Computed values

amorphous InGaZnO4, O vacancy (charge +1; the missing O was bonded to 3 In and 1 Zn; nearest metals In at 2.1 Å, In at 2.3 Å, In at 2.4 Å, Zn at 2.4 Å and Zn at 3.0 Å) / DFT-r2SCAN (remark: not checked against measurements; a learned potential made the glass; it may ionize in a larger cell; this form is never the stable one in HSE06) / standard deviation of the whole ESR pattern from In, Ga and H hyperfine splittings: 329.8 mT / standard deviation of the whole ESR pattern from In, Ga and H hyperfine splittings (without the nucleus that adds most): 60.9 mT / participation ratio of the spin (as a share of a cell of about 170 atoms): 0.069